Relaxed structures from a DFT study of Co on In's site in InAl7N8 (Cm)

They can include metastable forms and reference structures, such as a clean host or a free molecule. Learned potentials proposed many of the starting structures, and made any amorphous part.

A periodic cell (Al28CoIn3N32, charge -2, net moment 2 μB), relaxed in DD-RSH-CAM:
64
Lattice="-5.0701 6.3149 5.4776 5.0701 6.3149 -5.4776 -5.1002 6.3149 -5.4806" pbc="T T T"
Al -0.046 11.071 -8.264
N -0.725 9.492 -7.465
Al -2.616 9.476 -7.318
Al -2.514 12.635 -7.295
N -0.596 12.629 -7.256
Al -2.616 15.783 -7.297
Al -0.072 6.311 -5.45
N 1.873 6.318 -5.456
N -3.116 9.495 -5.454
In -0.025 9.473 -5.499
N 2.081 9.461 -5.473
In -5.087 12.6 -5.479
N -2.975 12.633 -5.46
Al -0.028 12.635 -5.4
N -3.155 15.775 -5.445
Al -5.118 15.85 -5.44
Al -2.589 7.861 -4.561
N -0.683 7.79 -4.47
Al 2.549 7.874 -4.524
N -5.734 10.884 -4.497
Al -2.534 11.054 -4.517
N -0.653 11.152 -4.458
Al -2.523 14.204 -4.499
N -5.731 14.327 -4.497
N -5.71 17.353 -4.53
N -5.798 7.96 -4.411
N -3.203 4.73 -2.715
Al -0.025 4.766 -2.738
N 1.909 4.768 -2.726
Al -5.123 7.895 -2.732
N -3.194 7.91 -2.713
Al -0.029 7.876 -2.728
N 1.882 7.875 -2.701
Al -5.12 11.008 -2.74
N -3.208 11.023 -2.72
Al -0.03 11.076 -2.693
Al -5.113 14.232 -2.742
N -3.199 14.224 -2.707
N -0.719 6.322 -1.954
N -0.629 3.217 -1.85
N -5.795 9.462 -1.922
N -0.759 12.567 -1.94
Al -2.519 3.171 -1.83
Al -2.611 6.314 -1.835
Al -2.505 9.474 -1.834
N -0.586 9.458 -1.821
Al -7.624 12.637 -1.798
N -5.677 12.627 -1.844
Al -2.593 12.615 -1.813
Co 0.066 0.178 -0.103
Al 0.005 2.985 -0.015
N -3.134 6.312 0.028
In -5.064 9.459 0.04
N -2.949 9.483 0
N -8.042 12.609 0.005
Al -2.51 7.906 0.949
Al -7.649 11.072 0.939
Al -2.469 11.088 0.923
Al -2.511 4.708 0.951
N -5.75 11.158 1.007
N -5.711 7.777 1.08
N -3.128 7.884 2.736
N -3.168 4.742 2.759
Al -5.064 7.836 2.932

A periodic cell (Al28CoIn3N32, charge +4), relaxed in DD-RSH-CAM with forces of up to 0.26 eV/Å left:
64
Lattice="-5.0701 6.3149 5.4776 5.0701 6.3149 -5.4776 -5.1002 6.3149 -5.4806" pbc="T T T"
N -0.833 11.899 -9.767
N -0.833 13.325 -9.766
Al 0.015 11.148 -8.084
N -0.694 9.541 -7.495
Al -2.569 9.504 -7.369
Al -2.57 15.758 -7.366
Al -2.531 12.63 -7.258
N -0.596 12.63 -7.13
N 2.141 9.405 -5.452
N -3.142 9.499 -5.484
In -0.012 9.488 -5.492
In -5.107 12.635 -5.47
N -3.142 15.761 -5.484
N -3.002 12.63 -5.443
N -0.745 7.779 -4.53
Al 2.385 7.794 -4.542
Al -2.6 7.949 -4.517
N -5.731 10.885 -4.484
Al -2.51 11.09 -4.494
Al -2.511 14.172 -4.496
N -5.732 14.382 -4.483
N -0.64 11.161 -4.392
Al -0.044 4.802 -2.794
Al -0.046 7.833 -2.791
N -3.19 4.721 -2.718
N 1.886 4.778 -2.731
N -3.191 7.909 -2.72
N 1.885 7.854 -2.73
Al -5.089 11.005 -2.736
N -3.159 11.047 -2.701
Al 0.052 10.992 -2.699
N -3.157 14.213 -2.701
Al -5.088 14.258 -2.735
Al -5.053 7.798 -2.594
N -0.71 6.316 -1.957
N -5.765 9.405 -2.019
Al -7.608 12.632 -1.945
N -5.718 12.631 -1.865
Al -2.505 3.148 -1.817
N -0.578 3.197 -1.849
Al -2.581 6.314 -1.817
N -0.579 9.437 -1.848
Al -2.505 9.484 -1.817
Al -2.714 12.629 -1.792
N -0.54 12.632 -1.703
Al 0.143 3.446 -0.185
Al 0.139 9.199 -0.18
N -3.103 6.316 0.042
In -5.081 9.464 -0.013
N -2.93 9.54 0.023
N -8.32 12.623 -0.021
Al -5.197 12.631 -0.029
N -3.299 12.63 -0.018
Al -5.055 6.316 0.136
Al -2.518 4.7 0.937
Al -2.519 7.934 0.937
N -5.818 11.17 0.947
Al -2.669 11.152 0.933
Al -7.674 10.999 0.961
N -5.71 7.787 1.083
N -3.138 4.724 2.747
N -3.138 7.909 2.746
Al -5.017 7.957 2.774
Co -4.929 6.357 5.313

A periodic cell (Al28CoIn3N32, charge +4, net moment 2 μB), relaxed in DD-RSH-CAM with forces of up to 0.47 eV/Å left:
64
Lattice="-5.0701 6.3149 5.4776 5.0701 6.3149 -5.4776 -5.1002 6.3149 -5.4806" pbc="T T T"
N -0.905 13.321 -9.651
N -0.909 11.934 -9.648
Al 0.008 11.155 -8.053
N -0.696 9.538 -7.498
Al -2.573 9.501 -7.368
Al -2.574 15.762 -7.368
Al -2.525 12.631 -7.246
N -0.592 12.631 -7.091
N 2.15 9.403 -5.453
N -3.141 9.489 -5.485
In -0.001 9.485 -5.501
N -3.141 15.773 -5.485
N -3.008 12.631 -5.435
N -0.731 7.783 -4.527
Al 2.375 7.792 -4.531
Al -2.59 7.94 -4.519
N -5.729 10.879 -4.491
Al -2.507 11.084 -4.503
Al -2.507 14.178 -4.504
N -5.729 14.385 -4.49
N -0.64 11.151 -4.416
Al -0.049 4.798 -2.784
Al -0.049 7.835 -2.784
N -3.195 4.723 -2.722
N 1.874 4.779 -2.715
N -3.194 7.91 -2.722
N 1.875 7.854 -2.716
Al -5.089 11 -2.746
N -3.156 11.047 -2.709
Al 0.053 11.011 -2.727
N -3.155 14.215 -2.709
Al -5.089 14.263 -2.745
Al -5.062 7.791 -2.576
N -0.718 6.316 -1.957
N -5.767 9.409 -2.023
N -0.577 3.183 -1.855
N -0.577 9.45 -1.855
Al -7.592 12.631 -1.923
N -5.689 12.631 -1.881
Al -2.503 3.145 -1.82
Al -2.588 6.316 -1.817
Al -2.504 9.488 -1.82
Al -2.732 12.631 -1.801
N -0.547 12.632 -1.831
Al 0.145 3.443 -0.192
Al 0.144 9.192 -0.191
N -8.21 12.631 -0.061
N -3.096 6.317 0.045
In -0.012 6.317 0.01
In -5.073 9.463 -0.025
N -2.921 9.545 0.024
Al -5.204 12.631 -0.032
N -3.301 12.631 -0.023
Al -5.048 6.316 0.144
Al -2.515 4.7 0.938
Al -2.516 7.934 0.938
Al -2.695 11.155 0.947
Al -7.66 11.008 0.957
N -5.801 11.165 0.95
N -5.71 7.797 1.062
N -3.13 4.728 2.744
N -3.13 7.905 2.744
Al -5.017 7.938 2.75
Co -4.941 6.319 5.311

A periodic cell (Al28CoIn3N32, charge -4), relaxed in DD-RSH-CAM:
64
Lattice="-5.0701 6.3149 5.4776 5.0701 6.3149 -5.4776 -5.1002 6.3149 -5.4806" pbc="T T T"
Al -0.039 11.068 -8.268
N -0.716 9.517 -7.42
Al -2.597 9.494 -7.338
Al -2.499 12.63 -7.305
N -0.583 12.629 -7.261
Al -2.597 15.765 -7.338
Al -5.092 9.33 -5.481
N 2.107 9.426 -5.511
N -3.124 9.496 -5.463
In -5.072 12.627 -5.49
N -2.959 12.63 -5.468
N -3.126 15.764 -5.463
Al -5.095 15.921 -5.477
N -2.903 6.316 -5.355
Al -0.176 6.314 -5.448
N 1.774 6.314 -5.427
In 0.002 9.506 -5.449
Al -0.02 12.631 -5.385
Al 2.603 7.833 -4.573
N -0.685 7.821 -4.454
N -5.732 7.919 -4.5
Al -2.584 7.882 -4.528
N -5.721 10.9 -4.54
Al -2.518 11.063 -4.487
Al -2.518 14.196 -4.487
N -5.722 14.355 -4.54
N -5.731 17.333 -4.498
N -0.634 11.178 -4.393
Al -5.109 7.875 -2.791
Al -5.196 11.011 -2.752
Al -5.196 14.247 -2.751
N -3.187 4.711 -2.699
Al -0.013 4.737 -2.734
N 1.908 4.781 -2.722
N 1.907 7.849 -2.722
N -3.187 7.92 -2.7
Al -0.013 7.894 -2.733
N -3.293 11.003 -2.744
N -3.294 14.257 -2.745
Al 0.037 11.223 -2.484
N -0.703 6.315 -1.969
N -5.786 9.427 -1.943
N -5.714 12.629 -1.85
N -1.07 12.631 -1.943
Al -2.507 3.128 -1.85
N -0.593 3.176 -1.828
Al -2.6 6.316 -1.849
Al -2.506 9.502 -1.849
N -0.591 9.456 -1.825
Al -7.892 12.63 -1.779
Al -2.814 12.63 -1.808
N -3.119 6.314 0.007
In -5.068 9.439 0.027
N -2.963 9.517 -0.034
Al -2.489 4.679 0.905
Al -2.49 7.948 0.904
Al -2.466 11.11 0.904
Al -7.657 11.063 0.95
N -5.757 11.124 1.022
N -5.704 7.769 1.084
N -3.071 4.644 2.653
N -3.07 7.985 2.652
Al -5.032 7.726 2.995
Co -4.783 6.327 4.934

A periodic cell (Al28CoIn3N32, charge -4, net moment 2 μB), relaxed in DD-RSH-CAM with forces of up to 0.12 eV/Å left:
64
Lattice="-5.0701 6.3149 5.4776 5.0701 6.3149 -5.4776 -5.1002 6.3149 -5.4806" pbc="T T T"
Al -0.041 11.068 -8.246
N -0.712 9.518 -7.424
Al -2.595 9.498 -7.331
Al -2.5 12.629 -7.29
N -0.581 12.63 -7.251
Al -2.595 15.761 -7.331
Al -0.163 6.315 -5.456
N 2.106 9.432 -5.515
N -3.108 9.49 -5.459
In 0.002 9.509 -5.453
In -5.077 12.629 -5.485
N -2.964 12.63 -5.459
N -3.109 15.77 -5.459
N -2.868 6.315 -5.401
N 1.785 6.315 -5.431
Al 2.571 7.847 -4.559
N -5.709 10.876 -4.554
N -5.709 14.383 -4.553
N -0.667 7.817 -4.463
N -5.753 7.898 -4.478
Al -2.559 7.882 -4.541
Al -2.52 11.059 -4.49
Al -2.52 14.201 -4.49
N -5.752 17.361 -4.479
N -0.638 11.173 -4.398
Al -5.111 7.876 -2.769
Al -5.191 11.005 -2.763
Al -5.191 14.253 -2.762
N -3.193 4.72 -2.718
Al -0.019 4.74 -2.732
N 1.903 4.784 -2.715
N 1.903 7.845 -2.715
N -3.192 7.909 -2.717
Al -0.018 7.89 -2.732
N -3.291 11 -2.747
N -3.292 14.26 -2.747
Al 0.032 11.222 -2.517
N -0.704 6.315 -1.969
N -1.059 12.631 -1.951
Al -2.512 3.135 -1.86
N -0.614 3.181 -1.857
Al -2.596 6.314 -1.853
N -5.782 9.426 -1.946
N -0.614 9.449 -1.856
Al -2.512 9.495 -1.86
N -5.7 12.629 -1.862
Al -7.865 12.629 -1.809
Al -2.815 12.63 -1.822
Al 0.019 2.979 -0.037
N -3.11 6.315 0.005
In -5.068 9.437 0.025
N -2.963 9.513 -0.037
Al 0.018 9.648 -0.037
Al -5.079 6.315 0.11
Al -2.477 4.678 0.904
Al -2.477 7.951 0.904
Al -7.629 11.063 0.937
Al -2.499 11.098 0.919
N -5.738 11.128 1.014
N -5.708 7.772 1.079
N -3.05 4.642 2.66
N -3.051 7.987 2.661
Al -5.038 7.724 2.961
Co -4.952 6.317 5.23

A periodic cell (Al28CoIn3N32, charge -3, net moment 1 μB), relaxed in DD-RSH-CAM with forces of up to 0.12 eV/Å left:
64
Lattice="-5.0701 6.3149 5.4776 5.0701 6.3149 -5.4776 -5.1002 6.3149 -5.4806" pbc="T T T"
Al -0.06 11.072 -8.23
N -0.724 9.491 -7.43
Al -2.612 9.469 -7.307
Al -2.513 12.631 -7.283
Al -2.615 15.793 -7.305
N -0.598 12.633 -7.231
Al -0.103 6.315 -5.459
N 2.096 9.449 -5.485
In -0.013 9.489 -5.462
In -5.085 12.629 -5.477
N -2.905 6.311 -5.447
N 1.843 6.316 -5.448
N -3.105 9.495 -5.444
N -2.968 12.627 -5.447
Al -0.017 12.626 -5.369
N -3.108 15.762 -5.44
N -0.675 7.793 -4.468
N -5.77 7.903 -4.456
Al -2.576 7.871 -4.545
Al 2.568 7.856 -4.535
N -5.713 10.881 -4.524
Al -2.51 11.055 -4.49
Al -2.511 14.2 -4.49
N -5.715 14.379 -4.527
N -5.767 17.356 -4.459
N -0.627 11.157 -4.399
Al -5.132 7.877 -2.757
Al -5.133 11.009 -2.757
Al -5.133 14.251 -2.759
N -3.21 4.73 -2.717
Al -0.033 4.757 -2.731
N 1.889 4.763 -2.7
N -3.211 7.901 -2.716
Al -0.034 7.873 -2.731
N 1.887 7.87 -2.699
N -3.228 11.022 -2.716
N -3.232 14.241 -2.717
Al 0.004 11.102 -2.54
N -0.718 6.315 -1.955
N -0.855 12.629 -1.981
N -0.631 3.209 -1.854
N -5.796 9.454 -1.949
N -5.687 12.631 -1.862
Al -2.521 3.166 -1.841
Al -2.611 6.315 -1.84
N -0.638 9.416 -1.846
Al -2.526 9.465 -1.838
Al -7.654 12.63 -1.791
Al -2.652 12.633 -1.812
Al 0.017 2.963 -0.025
N -3.119 6.322 0.021
In -5.082 9.453 0.021
N -2.972 9.496 -0.004
Al 0.017 9.657 -0.024
Al -2.49 4.703 0.926
Al -2.491 7.929 0.933
Al -7.644 11.069 0.933
Al -2.503 11.091 0.944
N -5.743 11.152 1.009
N -5.697 7.781 1.079
N -3.112 4.741 2.715
N -3.115 7.89 2.719
Al -5.066 7.837 2.932
Co -4.953 6.324 5.283

A periodic cell (Al28CoIn3N32, charge +4, net moment 2 μB), relaxed in DD-RSH-CAM with forces of up to 0.11 eV/Å left:
64
Lattice="-5.0701 6.3149 5.4776 5.0701 6.3149 -5.4776 -5.1002 6.3149 -5.4806" pbc="T T T"
Co -0.041 12.63 -10.943
Al 0.006 11.064 -8.189
N -0.721 9.508 -7.462
Al -2.512 12.63 -7.367
Al -2.604 9.492 -7.328
N -0.591 12.63 -7.287
Al -2.604 15.768 -7.328
N -3.121 6.315 -5.466
Al -0.048 6.315 -5.465
Al -5.067 9.475 -5.508
N -3.147 9.482 -5.465
In -0.02 9.471 -5.508
N 2.092 9.466 -5.453
N -2.921 12.63 -5.463
Al -5.067 15.785 -5.507
N -3.147 15.778 -5.466
N 1.885 6.315 -5.443
N -0.716 7.792 -4.488
N -5.712 7.922 -4.534
Al -2.596 7.928 -4.503
Al 2.497 7.87 -4.543
N -5.717 10.892 -4.47
Al -2.605 11.01 -4.472
Al -2.605 14.25 -4.472
N -5.717 14.368 -4.471
N -5.712 17.338 -4.533
N -0.7 11.244 -4.414
N -3.177 4.723 -2.703
Al -0.009 4.753 -2.744
N 1.91 4.758 -2.741
Al -5.064 7.88 -2.712
N -3.177 7.907 -2.703
Al -0.009 7.877 -2.744
N 1.91 7.872 -2.741
Al -5.102 11.025 -2.712
N -3.181 11.04 -2.679
Al 0.028 11.038 -2.666
Al -5.102 14.235 -2.712
N -3.181 14.219 -2.679
N -0.673 6.315 -1.974
N -5.791 9.436 -1.985
Al -7.622 12.63 -1.872
Al -2.502 3.165 -1.81
N -0.578 3.165 -1.829
Al -2.575 6.315 -1.846
Al -2.502 9.464 -1.81
N -0.578 9.465 -1.829
N -5.706 12.63 -1.813
Al -2.656 12.63 -1.781
N -0.677 12.63 -1.834
Al -5.005 6.315 -0.018
N -3.086 6.315 0.028
In -0.123 6.315 0.003
In -5.09 9.473 -0.03
N -2.978 9.479 0.024
Al -2.573 11.074 0.934
Al -2.523 4.707 0.966
Al -2.523 7.923 0.966
Al -7.666 11.017 0.975
N -5.786 11.152 0.99
N -5.771 7.701 1.063
N -3.163 4.741 2.758
Al -5.042 7.907 2.811
N -3.163 7.889 2.758

A periodic cell (Al28CoIn3N32, charge +1, net moment 1 μB), relaxed in DD-RSH-CAM with forces of up to 0.13 eV/Å left:
64
Lattice="-5.0701 6.3149 5.4776 5.0701 6.3149 -5.4776 -5.1002 6.3149 -5.4806" pbc="T T T"
Al -0.011 11.065 -8.178
N -0.723 9.493 -7.454
Al -2.614 9.482 -7.321
Al -2.52 12.63 -7.299
N -0.594 12.63 -7.274
Al -2.614 15.777 -7.321
Al -0.051 6.315 -5.454
N 1.9 6.315 -5.462
N 2.116 9.445 -5.459
Al -5.081 9.462 -5.487
N -3.156 9.482 -5.458
In -0.01 9.474 -5.482
In -5.095 12.63 -5.476
N -2.987 12.63 -5.471
Al -5.081 15.797 -5.487
N -3.156 15.778 -5.458
N -3.104 6.315 -5.441
Al -0.024 12.63 -5.422
N -0.709 7.777 -4.489
N -5.697 7.903 -4.498
Al -2.589 7.921 -4.5
Al 2.521 7.859 -4.534
N -5.743 10.903 -4.477
Al -2.538 11.065 -4.519
N -0.658 11.16 -4.456
Al -2.538 14.194 -4.519
N -5.743 14.356 -4.477
N -5.697 17.356 -4.498
N -3.181 4.713 -2.694
Al -0.029 4.761 -2.74
N 1.902 4.761 -2.732
Al -5.081 7.88 -2.701
N -3.181 7.917 -2.694
Al -0.029 7.869 -2.74
N 1.902 7.869 -2.732
Al -5.104 11.025 -2.726
N -3.182 11.04 -2.709
Al -0.018 11.079 -2.706
Al -5.104 14.234 -2.726
N -3.182 14.219 -2.709
N -0.707 6.315 -1.955
N -5.793 9.451 -1.977
Al -7.64 12.63 -1.863
N -0.674 12.63 -1.873
Al -2.495 3.147 -1.817
N -0.575 3.162 -1.824
Al -2.591 6.315 -1.816
Al -2.495 9.483 -1.817
N -0.575 9.468 -1.823
N -5.716 12.63 -1.814
Al -2.577 12.63 -1.826
N -3.132 6.315 0.036
In -5.08 9.471 -0.005
N -2.954 9.499 0.019
Co -0.037 12.63 -0.045
Al -2.549 11.085 0.944
Al -2.527 4.718 0.956
N -5.728 7.785 1.022
Al -2.528 7.911 0.955
Al -7.659 11.023 0.978
N -5.78 11.168 0.989
N -3.17 4.744 2.761
Al -5.088 7.866 2.772
N -3.17 7.886 2.761

A periodic cell (Al28CoIn3N32, charge +1, net moment 5 μB), relaxed in DD-RSH-CAM:
64
Lattice="-5.0701 6.3149 5.4776 5.0701 6.3149 -5.4776 -5.1002 6.3149 -5.4806" pbc="T T T"
Al -0.018 11.063 -8.202
N -0.721 9.498 -7.456
Al -2.613 9.485 -7.319
Al -2.52 12.63 -7.303
N -0.595 12.63 -7.282
Al -2.613 15.774 -7.319
N -3.162 6.315 -5.463
Al -0.053 6.315 -5.451
N 1.891 6.315 -5.454
Co 5.034 6.315 -5.471
Al -5.096 9.462 -5.474
N -3.159 9.486 -5.458
In -0.012 9.479 -5.48
N 2.115 9.452 -5.463
In -5.095 12.63 -5.48
N -2.984 12.63 -5.474
Al -5.096 15.797 -5.474
N -3.159 15.773 -5.458
Al -0.023 12.63 -5.421
N -5.678 7.861 -4.554
N -5.678 17.398 -4.554
N -0.715 7.778 -4.492
Al -2.594 7.917 -4.514
Al 2.536 7.865 -4.544
N -5.741 10.91 -4.471
Al -2.542 11.067 -4.517
Al -2.542 14.193 -4.517
N -5.741 14.349 -4.471
N -0.66 11.17 -4.432
N -3.186 4.715 -2.706
Al -0.026 4.762 -2.745
N 1.91 4.76 -2.74
Al -5.088 7.881 -2.724
N -3.186 7.915 -2.706
Al -0.026 7.868 -2.745
N 1.91 7.87 -2.74
Al -5.106 11.028 -2.722
N -3.174 11.049 -2.701
Al 0.001 11.056 -2.693
Al -5.106 14.231 -2.722
N -3.174 14.21 -2.701
N -0.707 6.315 -1.96
N -5.791 9.447 -1.978
Al -7.635 12.63 -1.852
Al -2.498 3.153 -1.821
N -0.577 3.167 -1.823
Al -2.594 6.315 -1.824
Al -2.498 9.477 -1.821
N -0.578 9.463 -1.823
N -5.714 12.63 -1.811
Al -2.6 12.63 -1.797
N -0.638 12.63 -1.777
N -3.134 6.315 0.032
In -5.082 9.465 -0.003
N -2.955 9.493 0.014
Al -2.534 11.079 0.934
Al -2.524 4.722 0.954
N -5.73 7.775 1.045
Al -2.524 7.908 0.954
Al -7.664 11.028 0.964
N -5.785 11.167 0.986
N -3.165 4.744 2.763
Al -5.069 7.888 2.784
N -3.165 7.886 2.763

A periodic cell (Al28CoIn3N32, charge +1, net moment 3 μB), relaxed in DD-RSH-CAM with forces of up to 0.13 eV/Å left:
64
Lattice="-5.0701 6.3149 5.4776 5.0701 6.3149 -5.4776 -5.1002 6.3149 -5.4806" pbc="T T T"
Al -0.005 11.075 -8.167
N -0.723 9.503 -7.458
Al -2.62 9.485 -7.313
Al -2.523 12.633 -7.301
N -0.597 12.633 -7.273
Al -2.605 15.778 -7.328
N -3.153 6.3 -5.459
Al -0.053 6.319 -5.452
N 1.888 6.321 -5.453
Al -5.102 9.448 -5.462
N -3.161 9.477 -5.457
In -0.01 9.473 -5.475
N 2.112 9.457 -5.461
In -5.095 12.628 -5.479
N -2.987 12.63 -5.47
Al -5.063 15.778 -5.518
N -3.149 15.777 -5.463
Al -0.023 12.629 -5.418
N -0.711 7.777 -4.489
N -5.692 7.852 -4.539
Al -2.592 7.888 -4.522
Al 2.557 7.868 -4.538
N -5.743 10.917 -4.47
Al -2.543 11.058 -4.516
Al -2.54 14.194 -4.513
N -5.738 14.372 -4.477
N -5.721 17.354 -4.523
N -0.661 11.166 -4.441
Al -0.022 7.865 -2.751
N -3.183 4.723 -2.706
Al -0.032 4.758 -2.736
N 1.898 4.76 -2.729
Al -5.095 7.879 -2.74
N -3.188 7.913 -2.707
N 1.907 7.872 -2.734
Al -5.1 11.03 -2.722
N -3.177 11.044 -2.704
Al -0.009 11.064 -2.702
Al -5.098 14.237 -2.721
N -3.176 14.219 -2.703
N -0.709 6.318 -1.956
N -5.788 9.449 -1.982
Al -2.497 3.157 -1.817
N -0.578 3.161 -1.815
Al -2.595 6.324 -1.82
Al -2.504 9.474 -1.824
N -0.578 9.463 -1.83
Al -7.624 12.627 -1.828
N -5.701 12.635 -1.818
Al -2.602 12.629 -1.803
N -0.674 12.616 -1.801
N -3.133 6.322 0.036
In -5.09 9.46 -0.008
N -2.963 9.498 0.018
Al -2.587 11.091 0.941
Al -2.527 4.726 0.958
N -5.73 7.772 1.044
Al -2.529 7.914 0.96
Al -7.644 11.051 0.956
N -5.765 11.163 0.992
N -3.17 4.748 2.765
Al -5.079 7.88 2.785
N -3.169 7.883 2.769
Co -5.028 6.341 5.409

A periodic cell (Al28CoIn3N32, charge +3, net moment 1 μB), relaxed in HSE06 with forces of up to 0.19 eV/Å left:
64
Lattice="-5.0701 6.3149 5.4776 5.0701 6.3149 -5.4776 -5.1002 6.3149 -5.4806" pbc="T T T"
Al 0 11.094 -8.194
N -0.713 9.527 -7.476
Al -2.527 12.64 -7.36
Al -2.604 9.5 -7.331
N -0.605 12.639 -7.268
Al -2.602 15.779 -7.331
Co -5.092 6.325 -5.475
N -3.299 6.325 -5.47
Al -0.07 6.325 -5.463
N 1.86 6.325 -5.457
N -3.153 9.493 -5.468
In -0.018 9.494 -5.488
N 2.122 9.461 -5.458
N -2.941 12.64 -5.466
N -3.153 15.787 -5.469
N -5.653 7.777 -4.619
Al 2.507 7.858 -4.561
N -5.653 17.503 -4.62
N -0.735 7.79 -4.51
Al -2.61 7.926 -4.521
N -5.709 10.897 -4.477
Al -2.553 11.027 -4.484
Al -2.553 14.253 -4.484
N -5.71 14.381 -4.477
N -0.667 11.196 -4.42
Al -0.023 4.765 -2.768
N 1.915 4.768 -2.756
Al -0.024 7.884 -2.768
N 1.915 7.882 -2.756
N -3.179 4.734 -2.709
Al -5.07 7.869 -2.716
N -3.179 7.916 -2.71
Al -5.098 11.035 -2.708
Al 0.018 11.043 -2.681
N -3.164 11.059 -2.687
Al -5.098 14.245 -2.708
N -3.164 14.219 -2.686
N -0.675 6.324 -1.964
N -5.782 9.438 -1.999
Al -7.648 12.64 -1.863
Al -2.498 3.172 -1.819
N -0.576 3.183 -1.832
Al -2.586 6.325 -1.829
Al -2.497 9.478 -1.818
N -0.575 9.467 -1.832
N -5.727 12.64 -1.821
Al -2.63 12.639 -1.773
N -0.6 12.64 -1.664
Al 0.031 3.151 -0.035
N -3.11 6.324 0.032
In -0.067 6.325 0.005
In -5.088 9.47 -0.01
N -2.949 9.503 0.02
Al 0.031 9.498 -0.034
Al -5.069 6.325 0.059
Al -2.563 11.107 0.916
Al -2.527 4.726 0.954
Al -2.528 7.923 0.953
Al -7.68 11.038 0.957
N -5.805 11.175 0.967
N -5.738 7.769 1.058
N -3.158 4.751 2.755
Al -5.052 7.922 2.796
N -3.158 7.898 2.755

A periodic cell (Al28CoIn3N32, charge +2), relaxed in HSE06 with forces of up to 0.20 eV/Å left:
64
Lattice="-5.0701 6.3149 5.4776 5.0701 6.3149 -5.4776 -5.1002 6.3149 -5.4806" pbc="T T T"
Al 0.002 11.098 -8.191
N -0.711 9.527 -7.475
Al -2.602 9.504 -7.327
Al -2.522 12.639 -7.308
N -0.593 12.64 -7.276
Al -2.602 15.776 -7.329
Co -5.092 6.325 -5.476
N -3.297 6.324 -5.466
Al -0.071 6.325 -5.464
N 1.86 6.325 -5.458
Al -5.072 9.484 -5.508
N -3.152 9.503 -5.466
In -0.016 9.495 -5.484
N 2.116 9.453 -5.464
In -5.093 12.64 -5.479
N -2.983 12.641 -5.478
Al -5.072 15.795 -5.508
N -3.151 15.777 -5.468
N -5.653 7.778 -4.621
Al 2.504 7.859 -4.556
N -5.653 17.502 -4.621
N -0.737 7.788 -4.51
Al -2.612 7.937 -4.519
N -5.733 10.901 -4.478
Al -2.541 11.084 -4.514
Al -2.541 14.197 -4.513
N -5.734 14.378 -4.478
N -0.654 11.187 -4.409
Al -0.029 4.779 -2.76
N 1.914 4.771 -2.753
Al -0.028 7.871 -2.76
N 1.914 7.878 -2.752
N -3.182 4.728 -2.711
Al -5.068 7.866 -2.714
N -3.181 7.923 -2.711
Al -5.101 11.034 -2.724
Al 0.026 11.037 -2.683
N -3.164 11.063 -2.696
Al -5.101 14.245 -2.725
N -3.164 14.215 -2.695
N -0.7 6.325 -1.961
N -5.781 9.437 -1.998
Al -7.646 12.64 -1.865
Al -2.498 3.164 -1.824
N -0.575 3.185 -1.83
Al -2.584 6.325 -1.822
Al -2.498 9.486 -1.822
N -0.575 9.465 -1.83
N -5.728 12.64 -1.819
Al -2.635 12.639 -1.779
N -0.601 12.64 -1.664
N -3.127 6.324 0.032
In -5.086 9.469 -0.006
N -2.954 9.511 0.015
Al -5.081 6.325 0.066
Al -2.52 4.727 0.947
Al -2.52 7.921 0.947
Al -2.565 11.106 0.921
Al -7.682 11.026 0.959
N -5.807 11.176 0.968
N -5.724 7.777 1.069
N -3.155 4.75 2.761
Al -5.044 7.928 2.795
N -3.155 7.901 2.761

A periodic cell (Al28CoIn3N32, charge +2), relaxed in DD-RSH-CAM with forces of up to 0.10 eV/Å left:
64
Lattice="-5.0701 6.3149 5.4776 5.0701 6.3149 -5.4776 -5.1002 6.3149 -5.4806" pbc="T T T"
Al 0.003 11.101 -8.192
N -0.709 9.53 -7.479
Al -2.599 9.507 -7.331
Al -2.518 12.639 -7.308
N -0.589 12.64 -7.272
Al -2.599 15.773 -7.333
Co -5.094 6.325 -5.47
N -3.31 6.324 -5.469
Al -0.075 6.324 -5.464
N 1.858 6.326 -5.459
Al -5.073 9.479 -5.508
N -3.151 9.503 -5.469
In -0.021 9.496 -5.484
N 2.115 9.451 -5.463
In -5.094 12.64 -5.478
N -2.982 12.64 -5.479
Al -5.072 15.8 -5.509
N -3.15 15.776 -5.47
N -5.65 7.768 -4.624
Al 2.506 7.857 -4.558
N -5.65 17.511 -4.624
N -0.74 7.785 -4.51
Al -2.613 7.94 -4.517
N -5.733 10.897 -4.48
Al -2.539 11.085 -4.514
Al -2.539 14.195 -4.513
N -5.733 14.382 -4.481
N -0.653 11.188 -4.404
Al -0.031 4.78 -2.762
N 1.913 4.773 -2.754
Al -0.031 7.868 -2.761
N 1.913 7.876 -2.753
N -3.182 4.727 -2.709
Al -5.067 7.864 -2.715
N -3.181 7.923 -2.71
Al -5.103 11.031 -2.728
Al 0.026 11.036 -2.68
N -3.165 11.064 -2.697
Al -5.103 14.249 -2.729
N -3.165 14.214 -2.695
N -0.701 6.324 -1.962
N -5.779 9.435 -2
Al -7.646 12.641 -1.872
Al -2.497 3.162 -1.822
N -0.575 3.186 -1.83
Al -2.583 6.326 -1.821
Al -2.497 9.487 -1.821
N -0.574 9.463 -1.831
N -5.728 12.64 -1.82
Al -2.634 12.639 -1.778
N -0.593 12.64 -1.651
N -3.123 6.324 0.035
In -5.09 9.469 -0.006
N -2.955 9.514 0.015
Al -5.08 6.325 0.073
Al -2.518 4.723 0.948
Al -2.518 7.926 0.947
Al -2.565 11.108 0.919
Al -7.684 11.024 0.962
N -5.811 11.179 0.968
N -5.724 7.776 1.073
N -3.156 4.748 2.762
Al -5.043 7.929 2.797
N -3.156 7.903 2.761
